Computed values

## thermal ALD of Ni2Al3 on Al-terminated Ni2Al3(10-11) from Ni(EtCp)2, then AlCl3, then H2, doses: 10 Pa for 2 s then 100 Pa for 10 s then 100 Pa for 10 s, with 5 s purges
a mean-field microkinetic model on rev-vdW-DF2 (worse than guessing on published processes) results
remark: this model missed its lab check; the model has no sink for the precursor's carbon, so any that stays limits growth; no growth of Ni2Al3, with solid C favoured; that may be false, as this functional puts deposition too far uphill
net GPC (Al, 100 °C): 0.00 atoms/nm²
net GPC (Ni, 100 °C): 0.00 atoms/nm²
net GPC (Al, 200 °C): 0.00 atoms/nm²
net GPC (Ni, 200 °C): 0.00 atoms/nm²
net GPC (Al, 300 °C): -0.015 atoms/nm²
net GPC (Ni, 300 °C): -0.0098 atoms/nm²